Computed values

r²SCAN run on BaEu2Si3O10 (space group P21/m) finished: net spin moment = 0.75 μ_B/atom
r²SCAN run on Gd3ONS2 (space group C2/m, monoclinic) finished: net spin moment = 0.00 μ_B/atom